compound	symmetry	method	result
BaCeNiSe4	P2_1/m	r2SCAN+rVV10	calculated band gap 0.00 eV
Ba3SnSb2O9	P-3m1	r2SCAN meta-GGA	mean Bader basin volume (Ba) 22.5 Å³; mean Bader basin volume (Sn) 10.3 Å³; mean Bader basin volume (Sb) 11.2 Å³; mean Bader basin volume (O) 13.6 Å³
Fe2Co	I4/mmm	r2SCAN meta-GGA	log moment slope with log volume 0.36; hydrostatic bulk modulus 199 GPa
Zn8Ga2Al	C2/m	r2SCAN meta-GGA	mean Bader charge (Zn) -0.10 e; mean Bader charge (Ga) -0.05 e; mean Bader charge (Al) 0.88 e
Y6BiSb3Te2	C2/m	r2SCAN+rVV10	bulk modulus 66 GPa
Rb4Fe2O5	C2/c	HSE06 hybrid DFT	calculated least direct gap 3.89 eV
Sr3LaAl3TaO12	Cmmm	r2SCAN meta-GGA	quadrupole coupling size (Ta) 440 MHz; highest NQR line (Ta) 90.6 MHz
AgIn3As2Te2	P-4m2	r2SCAN+rVV10	elastic constant (C11) 83.3 GPa; elastic constant (C12) 27.4 GPa; elastic constant (C13) 43.1 GPa; elastic constant (C33) 69.9 GPa; elastic constant (C44) 23.0 GPa; elastic constant (C66) 12.2 GPa